When CaAgAsO4 (Cmcm, #63) is calculated with r2SCANh, the formation energy is -1.9 eV per atom.
We ran r²SCAN on In31CrO32 (I4mm, #107) and found that its D_calc is 5.92 g/cc, its energy above the lowest-energy combination of other phases is 22 meV per atom and its cohesion energy is 4.18 eV per atom.